HSE06 gives a random alloy of Pb0.491Ca0.509S (space group Fm-3m) a calculated band gap of 2.4 eV.

r2SCAN+rVV10 with HSE06 band edges gives a hydrogen interstitial defect (Hᵢ) in Sn₃TeSe₈ (space group R3̄m) (at the defect's most favorable μ limit) a formation energy with Fermi level at valence band top (charge +1) of 0.80 eV and a formation energy with Fermi level at valence band top (charge 0) of 1.10 eV.

r2SCAN+rVV10 predicts that a random solid solution of Cd₀.₈₇₅V₀.₁₂₅S (space group P6₃mc) has a mean sizes of spin moments in atomic spheres (V) of 2.28 μB.

r2SCAN predicts that the (100) facet of CoIr₄ (space group I4/m) (terminated by half a plane of Co, with Ir beneath) has a moment within spheres of topmost atoms (Co) of 2.15 μB.